{"formula": "Cu2In3Sn intermetallic", "sg": "P4/nmm", "xc": "r²SCAN", "atomic volume [Å3/atom]": 21}
{"formula": "Ni3BeZn2 intermetallic", "sg": "P4/mmm", "xc": "r²SCAN", "atomic volume [Å3/atom]": 11}